Computed values

- Be$_3$H$_4$F$_2$ (space group P1, no. 1): PBE0 calculated minimum direct band gap 7.89 eV, calculated density 1.16 g/cm^3
- marcasite LiO$_2$, compare: mixture: PBE against the same mixture energy above the competing phase assemblage with the Perdew-Burke-Ernzerhof functional 29 meV atom⁻¹
- Fe$_3$Cd$_2$Li$_3$S$_8$ (space group Cc, no. 9): r2SCAN+rVV10 formation energy from the elements -0.8 eV/atom
- YBiTe3 (space group R-3m): DFT (r2SCAN) electronic dielectric permittivity ε$_{el}$ (r2SCAN meta-GGA) 13.86